First-principles data

crystal  space group  method  mixing energy relative to AlP and AlAs in the F-43m structure [meV per atom]
ordered AlAs0.5P0.5  P-4m2, No. 115  PBE  9.029